Calculated properties

compound; system; method; remark; result
aqueous oxidation of the Si-Si bond of SiH2-SiH2 in the ring SiH2(SiH2)4 (a cluster model of amorphous silicon) by H2O2; 3 more waters included explicitly, 1 mol dm⁻³ etchant, oxidation proceeds stepwise; r2SCAN-D4/SMD//B3LYP-D4; "this method missed its lab check; in ωB97M-V/SMD it lies below a neighboring minimum, so is no barrier from that side"; Gibbs free energy of the first transition state (Si-O bond formation and 2 H transfers) relative to the separated reactants at 25 °C 79.8 kJ mol⁻¹
HF-mediated Si–O bond scission in the SiO₂ model cluster SiF₃-OSiH₃ in water; 6 extra explicit H2O, [etchant] = 1 M, associative pathway; LC-ωPBE-D3(BJ)/SMD//B3LYP-D4; "this method missed its lab check; no saddle was found, so a constrained structure stands in for it"; free energy of the Si–F bond-forming transition state TS1 relative to the isolated reactants at 25 °C 34.1 kJ mol⁻¹
aqueous-phase oxidation of SiF-Si at its Si-Si bond (corner site, H-passivated Si10 cluster, (111) model) by H₂O₂ with HCl; 3 more explicit waters, c(etchant) = 1 mol/L, etchant preassembled, oxidation in multiple steps; PBE0-D3(BJ)/SMD//B3LYP-D4; "this method missed its lab check; in ωB97M-V/SMD it lies below a neighboring minimum, so is no barrier from that side"; free energy of TS1 (Si–O formation with H transfer) relative to the isolated reactants at 25 °C 89.2 kJ mol⁻¹
F⁻-induced Si–O bond scission in the SiO₂ model cluster SiF₃-OSiH₃ in water; no further explicit solvent waters, etchant at 1 M, associative pathway; DLPNO-CCSD(T)/CBS//B3LYP-D4 plus ωB97M-V/SMD solvation; "this method missed its lab check; the vibrations don't confirm a saddle; with so few waters the separated reactants lie too high, so the etchant seems too reactive"; free energy of the Si–F bond-forming transition state TS1 relative to the isolated reactants at 25 °C 19.4 kJ mol⁻¹
scission by HF(aq) with CH3COOH(aq) of the Si–N bond in the Si(NH₂)₂(OH)-NHSiH₃ cluster model of SiN_x; 3 additional explicit water molecules, 1 M preassociated etchant, associative pathway; LC-ωPBE-D3(BJ)/SMD//B3LYP-D4; this method missed its lab check; free energy of the Si–F bond-forming transition state TS1 relative to the isolated reactants at 25 °C -3.7 kJ mol⁻¹
the aqueous cleavage of the Si-O bond of SiH3-OH by water; 3 further explicit waters, in pure water, associative path; ωB97M-V/SMD//B3LYP-D4; "this method missed its lab check; in ωB97M-V/SMD it lies below a neighboring minimum, so is no barrier from that side"; "Gibbs free energy of the first transition state (Si-O bond formation and 2 H transfers) relative to the separated reactants at 25 °C 93.5 kJ mol⁻¹; ΔG_TS2 (Si-O breaking + 2 H transfers, T = 25 °C, relative to the free reactants) 92.9 kJ mol⁻¹"
Si-C bond breaking in SiF₃-CH=CH₂ by HF₂⁻ in aqueous solution, modelling a low-k film as deposited or plasma-exposed; 3 extra explicit H2O, [etchant] = 1 M, associative pathway; DLPNO-CCSD(T)/CBS//B3LYP-D4 plus ωB97M-V/SMD solvation; "this method missed its lab check; no saddle was found, so a constrained structure stands in for it"; free energy of the Si–F bond-forming transition state TS1 relative to the isolated reactants at 25 °C 31.4 kJ mol⁻¹
reaction of F⁻(aq) with the low-k SiOCH model cluster Si(OSiH₃)(CH₃)₂-OSiH₃ that breaks the Si–O bond; 3 extra explicit H2O, [etchant] = 1 M, associative pathway; r2SCAN-D4/SMD//B3LYP-D4; "this method missed its lab check; no saddle was found, so a constrained structure stands in for it; in ωB97M-V/SMD it lies below a neighboring minimum, so is no barrier from that side"; free energy of the Si–F bond-forming transition state TS1 relative to the isolated reactants at 25 °C 58.9 kJ mol⁻¹
the aqueous oxidation of the Si-Si bond of SiF3-SiH3 (a cluster model of silicon) by H2SO5; 3 further explicit waters, etchant at 1 mol/L, its parts already together, multistep oxidation; r2SCAN-D4/SMD//B3LYP-D4; "this method missed its lab check; in ωB97M-V/SMD it lies below a neighboring minimum, so is no barrier from that side"; free energy of TS1 (Si–O formation with H transfer) relative to the isolated reactants at 25 °C 43.3 kJ mol⁻¹
neutral hydrolysis of the Si-O bond of Si(CH₂OH)(OH)₂-OSiH₃ in water (cluster model of a low-k film or silane monolayer); associative mechanism, in pure water, 3 extra water molecules treated explicitly; r2SCAN-D4/SMD//B3LYP-D4; "this method missed its lab check; in ωB97M-V/SMD it lies below a neighboring minimum, so is no barrier from that side"; "Gibbs free energy of the first transition state (Si-O bond formation and 2 H transfers) relative to the separated reactants at 25 °C 58.9 kJ mol⁻¹; Gibbs free energy of TS2 (Si–O bond cleavage with H transfer) relative to the separated reactants at 25 °C 64.5 kJ mol⁻¹"
Si–Si bond scission by NH₂O⁻ in water for the silicon model cluster SiHF₂–SiH₃; 3 extra explicit H2O, [etchant] = 1 M, associative pathway; ωB97M-V/C-PCM//B3LYP-D4; "this method missed its lab check; no saddle was found, so a constrained structure stands in for it"; free energy of the Si–O bond-forming transition state TS1 relative to the isolated reactants at 25 °C 30.0 kJ mol⁻¹
the aqueous cleavage of the Si-O bond of Si(OH)3-OSi(NH2)3 (a cluster model of silicon oxynitride) by water; 3 further explicit waters, in pure water, associative path; PBE0-D3(BJ)/SMD//B3LYP-D4; "this method missed its lab check; in ωB97M-V/SMD it lies below a neighboring minimum, so is no barrier from that side"; free energy of the Si–O bond-forming transition state TS1 relative to the isolated reactants at 25 °C 56.3 kJ mol⁻¹
the aqueous cleavage of the Ge-O bond of GeH(GeH3)2-OH (a cluster model of germanium) by water; 3 further explicit waters, in pure water, associative path; r2SCAN-D4/SMD//B3LYP-D4; "this method missed its lab check; in ωB97M-V/SMD it lies below a neighboring minimum, so is no barrier from that side"; "Gibbs free energy of the first transition state (Ge-O bond formation and 2 H transfers) relative to the separated reactants at 25 °C 86.2 kJ mol⁻¹; ΔG_TS2 (Ge-O breaking + 2 H transfers, T = 25 °C, relative to the free reactants) 86.1 kJ mol⁻¹"
oxidative attack of H₂O₂ on the Si–Si bond of SiH₂(SiH₃)–SiH₃ (a cluster representing silicon) in water; 4 more waters included explicitly, 1 mol dm⁻³ etchant, oxidation proceeds stepwise; ωB97M-V/C-PCM//B3LYP-D4; "this method missed its lab check; in ωB97M-V/SMD it lies below a neighboring minimum, so is no barrier from that side"; Gibbs free energy of the first transition state (Si-O bond formation and 2 H transfers) relative to the separated reactants at 25 °C 102.0 kJ mol⁻¹
the aqueous cleavage of the Si-Br bond of Si(SiH3)3-Br (a cluster model of silicon after a halogen's etch) by HF2⁻; 3 further explicit waters, etchant at 1 mol/L, associative path; r2SCAN-D4/SMD//B3LYP-D4; "this method missed its lab check; no saddle was found, so a constrained structure stands in for it"; "free energy of the Si–F bond-forming transition state TS1 relative to the isolated reactants at 25 °C 21.7 kJ mol⁻¹; Gibbs free energy of TS2 (Si–Br bond cleavage) relative to the separated reactants at 25 °C -14.7 kJ mol⁻¹"
aqueous cleavage of the Ge-Ge bond of Ge(GeH₃)₂(OH)-GeH₃ (a cluster model of germanium) by HF with H₃O⁺; 3 additional explicit water molecules, 1 M preassociated etchant, associative pathway; ωB97M-V/C-PCM//B3LYP-D4; "this method missed its lab check; a structure keeps a stray imaginary mode"; free energy of TS1 (Ge–F formation with H transfer) relative to the isolated reactants at 25 °C 18.4 kJ mol⁻¹